Br₄MgNa₂ (0 1 0) [Cmmm] by r2SCAN meta-GGA => surface formation energy 0.18 J m-2
AsCdP [I2₁2₁2₁] by HSE06 hybrid DFT => computed band gap 1.17 eV